DFT results

crystal  space group  functional  bulk modulus B [GPa]  observed
MgZn₄Se₄Te  Cm, #8  PBEsol  58  -
RuIr₄  R3̄m, #166  SevenNet-l3i5 (machine-learned potential)  351  -
Ga₃B₂P₅  Imm2, #44  SevenNet-0 (machine-learned potential)  84  -
ordered Cd₀.₁₂₅Zn₀.₈₇₅Te  P3m1, #156  PET-MAD-S 1.6+D3(BJ) (machine-learned potential)  48  -
LiSr2AgP2  P-6m2  PBEsol  56  -
TaCu₂  Fmmm, #69  PET-OMat-S (machine-learned potential)  153  -
TaNbCN  Pmma, #51  PET-OMat-S (machine-learned potential)  312  -
W₅VN₆  P6̄m2, #187  MACE-MPA-0 (machine-learned potential)  449  -
CeOHI  R3̄m, #166  rVV10  44  -
BaMg₂Cu₂  I4/mmm, #139  HSE06  35  -
Ag₃AuIn₈  Pm3̄m, #221  PET-OMAD-S (machine-learned potential)  59  -
Mg₂Zn₄Se₅Te  P3m1, #156  PBEsol  55  -
α-cristobalite SiO2  P41212  PBEsol  14  bulk modulus 16.4 GPa (α-cristobalite, 298 K, adiabatic, Voigt-Reuss-Hill average)
Sc₅AlN₆  P3̄m1, #164  r²SCAN  219  -
B2 PdCu  Pm-3m  r²SCAN  175  -
Ba₄Cd₂Bi₃As  Cm, #8  PBEsol  32  -
ScGa2AlN4  Pmm2  PBEsol  176  -
Cu3TiS2Te2  Cmm2  PET-OMAD-S (machine-learned potential)  35  -
Sc2RhZn  Fm-3m  PET-OMAD-S (machine-learned potential)  112  -
La₃Tl₃S₃TeSe₂  Cm, #8  PET-OMat-S (machine-learned potential)  31  -
ordered Ta₁.₅Nb₀.₅N  P3m1, #156  PBEsol  276  -
YLuCo4Ge4  Cmmm  PET-OMat-S (machine-learned potential)  127  -
Y₄RuCo  I422, #97  PBEsol  76  -
La₃ScO  Pm3̄m, #221  PBEsol  62  -
ZrRu₃Si₂  P6/mmm, #191  r²SCAN  224  -
MgInAlSe₄  I4̄, #82  PET-OMat-S (machine-learned potential)  29  -
Cs₂Ag₂SeTe  P6̄m2, #187  PBEsol  29  -
NbIrZn  P6̄m2, #187  PBEsol  229  -
Al₃P₂As  Pmn2₁, #31  PBEsol  82  -
Hf3MoRu2  P4/mmm  HSE12s  198  -
In₂Au₃Sb₅  R3m, #160  PET-OMAD-S (machine-learned potential)  54  -
PtNiSi  F4̄3m, #216  PBEsol  211  -